| Compound | Space group | System | Functional | Remark | Minimum eigenvalue of ΔPij = Pij(saddle) − ⟨Pij(ground state)⟩, averaged over orientations, P being the elastic dipole tensor (positive for expansion) [eV] | Intermediate principal value of the saddle-point elastic dipole tensor relative to the orientation-averaged ground state (positive = expansive) [eV] | Highest principal value of the activation elastic dipole tensor (saddle point minus orientation-averaged ground state, positive for expansion) [eV] |
|---|---|---|---|---|---|---|---|
| fluorite calcium fluoride | - | interstitial Ga (Ga_i) diffusion, path: the lowest for long-range travel, charge +1 | PBEsol | a rival form or path lies close; not checked against measurements | 0.9 | 7.3 | 9.1 |
| rutile germania | #136 | interstitial Cu (Cu_i) diffusion, path: the lowest for long-range travel along one line, charge +1 | PBEsol | a rival form or path lies close; not checked against measurements | -2.5 | -0.1 | 6.5 |